When VScO3 (#161) is calculated with r²SCAN, the maximum zone-centre vibrational frequency of the computational cell is 622.0 cm^-1, the highest spin moment of any atom is 1.618 μB and the V2O3–Sc2O3 mixing energy (R-3c endmembers as reference) is 17.15 meV per atom. When Ga6TiMg (#123) is calculated with PBEsol, the formation energy per atom is -0.22 eV atom⁻¹. We ran r²SCAN on ordered chalcopyrite zinc tin diphosphide (+2.4% equibiaxial strain in (100)) and found that its E_strained − E_unstrained is 8.873 meV per atom and its average in-plane stress (σxx + σyy)/2 (tensile > 0) is 2.546 GPa. We ran LAK on delta-AuSn (P63/mmc) (+0.5% uniaxial strain along [11-20]) and found that its calculated bandgap is 0.00 eV. Measurements on unstrained AuSn (B8_1, P63/mmc) find a band gap of 0 eV (a metal, no gap). When Al2GaAs2Sb (#8) is calculated with PET-OMat-S (machine-learned potential), the formation energy per atom is -0.31 eV atom⁻¹. When LaAcK2Se4 (#10) is calculated with r²SCAN+SOC, the V/N is 33.5 Å³ per atom. When Ti2Ru5Ir (Amm2) is calculated with PET-MAD-S 1.6 (machine-learned potential), the bulk modulus B is 215 GPa. We ran PBEsol on TaNb4CN4 (#187) and found that its electronic density of states near the Fermi level (within about 0.2 eV) is 0.298 states/eV per atom, its GH is 207.8 GPa, its E_Hill is 515.5 GPa, its elastic modulus C11 is 579.4 GPa, its elastic modulus C12 is 226.2 GPa and its elastic modulus C13 is 140.7 GPa.